r2SCAN+rVV10 gives F2 Gd3 K1 S4 (#164) a ΔHf of -2.84 eV per atom.

r2SCAN+rVV10 gives RbLa2ThSb2Te2 (R-3m) a ΔHf of -1.52 eV per atom.

DFT (r2SCAN) predicts that BaLa9Al2N8 (P4mm) has a ΔHf of -1.27 eV per atom.

DFT (r2SCAN) predicts that Al16 Ir19 Si26 (#5) has a ΔHf of -0.64 eV per atom.

DFT (r2SCAN) gives B3 Hf1 Sn1 Ta1 (#63) a ΔHf of -0.65 eV per atom.

DFT (r2SCAN) gives O7 Pt1 Ta2 (#15) a ΔHf of -2.33 eV per atom.

r2SCAN+rVV10 gives CaFe2O4-type BaLa₂O₄ a ΔHf of -3.49 eV per atom.

DFT-PBEsol predicts that O20 Sn3 Ta7 (#15) has a ΔHf of -2.55 eV per atom.

DFT (r2SCAN) gives Al8 Cr3 Fe4 H1 Mn1 Si8 (#1) (no spin) a ΔHf of -0.18 eV per atom.

DFT (r2SCAN) predicts that Lu7 N16 Zr8 (#166) has a ΔHf of -1.96 eV per atom.

DFT (r2SCAN) predicts that La2SnO (P4/nmm) has a ΔHf of -2.08 eV per atom.

r2SCAN+rVV10 predicts that titanium disulfide (#62) has a ΔHf of -1.51 eV per atom. In experiments on TiS2 (P-3m1), the formation enthalpy is -400.8 kJ/mol (298.15 K).

DFT (r2SCAN) gives CeTaC2 (Pnma) a ΔHf of -0.55 eV per atom.

r2SCAN+rVV10 predicts that As2 Cs6 Se1 Zn1 (#166) has a ΔHf of -0.80 eV per atom.

DFT (r2SCAN) predicts that Hf3 Hg2 N5 Pb1 Sc3 (#156) (no spin) has a ΔHf of -1.51 eV per atom.

r2SCAN+rVV10 predicts that beta-GaSe (P63/mmc) has a ΔHf of -0.67 eV per atom. As measured, GaSe (phase not stated) has a formation enthalpy of -146.4 kJ/mol (298 K).

r2SCAN+rVV10 predicts that Ge1 Si2 (#20) has a ΔHf of 0.08 eV per atom.

DFT (r2SCAN) predicts that ScInO3 (Ibca) has a ΔHf of -2.83 eV per atom.

DFT (r2SCAN) gives Ag1 Cu1 Hg1 Se4 Si1 (#82) a ΔHf of -0.33 eV per atom.

DFT (r2SCAN) predicts that Bi1 Ni1 O4 (#109) has a ΔHf of -0.90 eV per atom.

DFT (r2SCAN) gives Ge1 Sc2 Se1 (#129) a ΔHf of -1.36 eV per atom.

r2SCAN+rVV10 gives GST124 (#160) a ΔHf of -0.10 eV per atom. As measured, GeSb2Te4 (phase not stated) has a formation enthalpy of -92 kJ/mol, or -0.136 eV/atom.

DFT-PBEsol gives BaLaPd4GeSi3 (P4/nmm) a ΔHf of -0.84 eV per atom.

hybrid DFT (HSE06) gives Ba1 Bi2 O6 (#62) a ΔHf of -1.26 eV per atom.

DFT (r2SCAN) gives H1 Si22 Tc5 W7 Zn2 (#8) (no spin) a ΔHf of -0.32 eV per atom.

r2SCAN+rVV10 predicts that EuMg3(BF4)8 (P-1) has a ΔHf of -3.33 eV per atom.

hybrid DFT (HSE06) gives Hf2 O6 Zr1 (#137) a ΔHf of -3.58 eV per atom.

DFT (r2SCAN) gives Mo3 Ru1 (#223) a ΔHf of 0.05 eV per atom.

r2SCAN+rVV10 predicts that Al16 Li16 S2 Se37 Zn8 (#1) has a ΔHf of -1.13 eV per atom.

r2SCAN+rVV10 gives CaY7Si8Te24 (P312) a ΔHf of -0.87 eV per atom.

r2SCAN+U gives Co6 H5 O12 (#2) a ΔHf of -1.14 eV per atom.

DFT (r2SCAN) gives Ag1 Al2 Li1 O8 Zn4 (#14) a ΔHf of -2.06 eV per atom.